reaction Ir(EtCp)(chd)* + O* → Ir(chd)* + cyclo[C(CH2CH3)(O)CHCHCHCH]* on Ir(111) precovered with 7.4 O per nm², 1.61 nm² cell, chd: 1,3-cyclohexadiene
functional: harmonic transition-state theory on rev-vdW-DF2
remark: this method missed its lab check on clean surfaces' barriers; includes a transfer of charge that depends on the cell, and is probably overstated; an adsorbed state may be short-lived; the path may rise further; only an estimate, as no saddle converged; may be too fast, as any rise to the separated fragments isn't counted
log10 of the forward rate coefficient in s⁻¹ per surface site at 200 °C, for unit coverages of the reactants: -3.7
log10 of the forward rate coefficient in s⁻¹ per surface site at 300 °C, for unit coverages of the reactants: -0.8
log10 of the forward rate coefficient in s⁻¹ per surface site at 400 °C, for unit coverages of the reactants: 1.3

reaction Ru(CH3C(CH2)CHC(CH2)CH2)(dmpd)* → Ru(dmpd)* + CH3C(CH2)CHC(CH2)CH2* on Ru(10-15), dmpd: 2,4-dimethylpentadienyl
functional: harmonic transition-state theory on RPBE//rev-vdW-DF2
remark: only an estimate, as no saddle converged
decadic logarithm of the forward rate coefficient in s⁻¹ at 200 °C: 6.3
decadic logarithm of the forward rate coefficient in s⁻¹ at 300 °C: 7.6
decadic logarithm of the forward rate coefficient in s⁻¹ at 400 °C: 8.5
log10 of the backward rate constant in site⁻¹ s⁻¹ at 300 °C and unit coverages: -2.6

BH2I(ads) → BH2(ads) + I(ads) on the Mo(111) surface
functional: harmonic transition-state theory on rev-vdW-DF2
remark: this method missed its lab check on barriers; no saddle was found on the path
decadic logarithm of the forward rate coefficient in s⁻¹ at 200 °C: 12.8
decadic logarithm of the forward rate coefficient in s⁻¹ at 300 °C: 12.9
decadic logarithm of the forward rate coefficient in s⁻¹ at 400 °C: 13.1
log₁₀ of the surface reaction probability per collision from the gas phase at 300 °C: 0.0

reaction (CH3)2NNH2* → N(CH3)2* + NH2* on Rh(111) precovered with 1.9 (MeCp) per nm², periodic surface cell of 1.57 square nanometres
functional: harmonic transition-state theory on rev-vdW-DF2
remark: this method missed its lab check on clean surfaces' barriers; may be too fast, as any rise to the separated fragments isn't counted
decadic logarithm of the forward rate coefficient in s⁻¹ at 200 °C: 9.5
decadic logarithm of the forward rate coefficient in s⁻¹ at 300 °C: 10.0
decadic logarithm of the forward rate coefficient in s⁻¹ at 400 °C: 10.4

surface step AlH(CH3)2I* + Cu* → Al(CH3)2I* + CuH* on the Al/Cu-terminated (101) surface of θ-CuAl2
functional: harmonic transition-state theory on optB88-vdW//rev-vdW-DF2
remark: the same calculation in rev-vdW-DF2 missed its lab check on barriers; a bond is so stretched that an adsorbate may be little more than its pieces; further bonds break past the saddle
log10 of the forward rate coefficient in s⁻¹ per surface site at 200 °C, for unit coverages of the reactants: 8.8
log10 of the forward rate coefficient in s⁻¹ per surface site at 300 °C, for unit coverages of the reactants: 9.6
log10 of the forward rate coefficient in s⁻¹ per surface site at 400 °C, for unit coverages of the reactants: 10.2

reaction AlCpCl2* → AlCl2* + (Cp)* on Al-terminated NiAl(100)
functional: harmonic transition-state theory on optB88-vdW//rev-vdW-DF2
remark: the same calculation in rev-vdW-DF2 missed its lab check on barriers; an adsorbate's ring lies on the surface, and has nearly left its metal
decadic logarithm of the forward rate coefficient in s⁻¹ at 200 °C: 11.5
decadic logarithm of the forward rate coefficient in s⁻¹ at 300 °C: 11.9
decadic logarithm of the forward rate coefficient in s⁻¹ at 400 °C: 12.1